First-principles data

V_As–F complex near the pseudomorphic In₀.₅Ga₀.₅As/InP(001) interface, In₀.₅Ga₀.₅As side of interface 1, d = 0.8 Å / HSE (remark: one site in one model; shallow levels aren't counted; its depth differs with its charge) / stable charge state q at E_F = E_V (In₀.₅Ga₀.₅As) 2 e / favored charge state under n-type-limit conditions, E_F = E_C of In₀.₅Ga₀.₅As 0.00 e
amorphous Ga-Zn-O with Ga:Zn = 1:5, Ga atom (neighbours O at 1.88, 1.88 and 1.91 Å; H at 2.15 Å; nearest metal Zn at 2.86 Å; 1.57 Å from the defect) with the most spin in its sphere at an O vacancy holding one H (charge 0; as H on metal; the missing O was bonded to 1 Ga and 2 Zn; nearest metals Ga at 1.6 Å, Zn at 1.9 Å, Zn at 1.9 Å, Zn at 2.9 Å and Ga at 3.2 Å) / LAK on r2SCAN geometries (remark: not checked against measurements; a learned potential made the glass; it may ionize in a larger cell; the isotropic part lacks core polarization; this form is never the stable one in HSE06) / ⁶⁹Ga isotropic hyperfine coupling constant 1828 MHz / principal ⁶⁹Ga hyperfine coupling constant of smallest magnitude 1772 MHz / intermediate-magnitude principal component of the gallium-69 hyperfine interaction 1777 MHz / largest-magnitude principal value of the ⁶⁹Ga hyperfine tensor 1935 MHz
C diffusion along the coincidence interface of Rh(111) with bcc Ta(110), 6:5 coincidence cell, rotation angle 19.5°, Ta strained by -0.4% and -2.4% / r²SCAN (remark: this method missed its lab check; an idealized interface; the defect probably lies lower away from the interface) / relative energy of interstitial C, referenced to the most stable C state there 0.00 eV
Ca-substituted perovskite SrTiO₃ (4 Ca on Sr sites per 8 formula units), single SQS, (111) film under -2% biaxial strain, space group P1 / DD-PBE0 on r2SCAN+rVV10 geometries (remark: not checked against measurements) / calculated E_g 3.61 eV
addition of H₂O to aqueous [B(C₄H₄O₆)(OH)] with loss of H⁺ to form [B(C₄H₄O₆)(OH)₂]⁻, ligand, in any protonation state: L-tartrate / r2SCAN-D4/SMD//B3LYP-D4 with 12 explicit outer waters (remark: the same calculation in ωB97M-V/SMD missed its lab check; the method's mean absolute error on like measurements is 2.6 log units) / acidity constant pK_a at 25 °C -2.2
amorphous In-Ga-Zn oxide (In:Ga:Zn = 1:2:1), Zn atom (bonded to 4 O; 2.60 Å from the defect) at interstitial H (charge -1; as H on metal; nearest metals Ga at 1.6 Å, Zn at 2.6 Å, Ga at 2.8 Å, Zn at 2.9 Å and In at 3.0 Å) / r²SCAN (remark: not checked against measurements; a learned potential made the glass; usually not the lowest form at this charge; includes a lasting rearrangement of the glass; without the cell's charged background, about 0.2 eV higher per unit of positive charge; with the core hole its sign may differ) / initial-state contribution to the Zn 1s binding energy shift from the average over Zn atoms in the defect-free film -0.29 eV / Zn 1s binding energy shift without final-state effects, relative to the same atom in the absence of the defect -0.08 eV
amorphous In-Ga oxide (In:Ga = 1:5), O atom (bonded to 1 In and 2 Ga; 3.73 Å from the defect) at interstitial H (charge -1; as a hydroxyl; nearest metals Ga at 2.3 Å, Ga at 2.7 Å, Ga at 2.7 Å, Ga at 2.7 Å and In at 2.8 Å) / HSE06 on r2SCAN geometries (remark: such values missed their lab check; a learned potential made the glass; metals trap two of the electrons, and in HSE06 such forms are almost never as stable as charge +1; includes a lasting rearrangement of the glass; the sign means little, as η is near 1) / C_Q(¹⁷O) -4.68 MHz
hydroxylated α-Al2O3(0001), with 15.3 bridging OH per nm², C atom (in a molecule with no bond to the surface; bonded to H and 2 C) of intact adsorbed 2,2,6,6-tetramethyl-3,5-heptanedione (enol), coverage 0.73 per nm² / PBEsol ΔSCF on r2SCAN+rVV10 geometries (remark: its lab check passed, but had no case like this) / C 1s core-level binding energy (CLBE, from the surface's pre-adsorption vacuum level, aligned to one measured peak) 289.45 eV